Computed values

- NbTe in #187: optB88-vdW volume 22 Å3/atom